First-principles data

Q: What does PBE give for a (110) slab of Ga4GeS8 (C2/m, monoclinic) (7.0 Å thick film) (remark: doubtful: the cells may differ in a second way, such as a distortion that only some of them made, so their differences needn't come from the stated change)?
A: The theoretical smallest valence-to-conduction band gap at the same k-point is 2.006 eV.

Task: estimate the HSE06 result for a sheet of Bi3SbTe6 (Pm, monoclinic) (1-layer).
Answer: theoretical smallest valence-to-conduction band gap at the same k-point 1.547 eV

Task: estimate the HSEsol result for MoSeTe (P63mc).
Answer: theoretical smallest valence-to-conduction band gap at the same k-point 1.814 eV

Q: What does HSE06@PBE give for Ga2AlP3 (P3m1, trigonal)?
A: The theoretical smallest valence-to-conduction band gap at the same k-point is 2.601 eV.